{"compound": "intermetallic Ni3Ga2Al", "space_group": "P4/mmm", "method": "r2SCAN meta-GGA", "ε″ (interband, 0.5 eV)": 8.5, "ε″ (interband, 0.75 eV)": 2.7, "ε″ (interband, 1 eV)": 2.0, "ε″ (interband, 1.25 eV)": 3.8, "ε″ (interband, 1.5 eV)": 4.6, "ε″ (interband, 2 eV)": 7.7}
{"compound": "A-site-ordered perovskite Cu3LaO12Ru4", "method": "r2SCAN meta-GGA", "ε″ (interband, 3 eV)": 5.0, "ε″ (interband, 5 eV)": 5.5}
{"compound": "Zr4Rh7Si6 (zirconium rhodium silicide)", "space_group": "Im-3m", "method": "r2SCAN meta-GGA", "ε″ (interband, 3 eV)": 18, "ε″ (interband, 5 eV)": 13}
{"compound": "Ba2MgZn4Ge3 (barium magnesium zinc germanide)", "space_group": "P-4m2", "method": "r2SCAN meta-GGA", "ε″ (interband, 0.5 eV)": 29, "ε″ (interband, 0.75 eV)": 19, "ε″ (interband, 1 eV)": 16, "ε″ (interband, 1.25 eV)": 17, "ε″ (interband, 1.5 eV)": 21, "ε″ (interband, 2 eV)": 20}